First-principles data

a free-standing (001) film of 6 cation layers cut from polar orthorhombic (Pca21) Hf0.5Zr0.5O2, polar axis c, Hf and Zr in alternate planes, 1×2 cell, with 2 × (OH⁻ added on the positive face and H⁺ added on the negative face), doped with 2 Lu for Hf and 1 O vacancy per 53 Å² cell, dopants in the outermost cation layer at the polarization's positive face by r²SCAN+rVV10 (remark: this method missed its lab check; includes a lasting rearrangement of the host; includes a rearrangement of a face with the dopants in the middle) -> E_seg(Lu) vs. slab center, negative means segregation is favored -0.052 eV per Lu